Computed values

La-Ag-In compound La2AgIn7 (P4mm) by r2SCAN meta-GGA → color coordinate L* 83, CIE 1976 a* coordinate 0.00, CIE 1976 b* coordinate 0.00, CIE 1976 a,b chroma 0.00
CsRbGeO2Se (C2/m) by r2SCAN+rVV10 shifted to the HSE06 gap → lowest photon energy with direct absorption coefficient α_dir ≥ 1 μm⁻¹ 4.06 eV, calculated absorption onset relative to the band gap 0.22 eV, lowest photon energy with direct absorption coefficient α_dir ≥ 10 μm⁻¹ 5.25 eV, α_dir(589 nm) 0.00 per μm, photovoltaic efficiency limit of a 0.5 μm film from direct optical transitions 0.1 %
LiYP4O12 (C2/c) by r2SCAN meta-GGA → slope of Eg versus pressure 59.4 meV/GPa, calculated band-gap deformation potential dE_g/d ln V -3.49 eV, calculated V(∂Eg^dir/∂V) -3.55 eV, bulk modulus under hydrostatic loading 58.8 GPa
HfTi3Al2 (P-3m1) by r2SCAN meta-GGA → color coordinate L* 78, CIE 1976 a* coordinate 0.00, CIE 1976 b* coordinate 0.00, CIE 1976 a,b chroma 1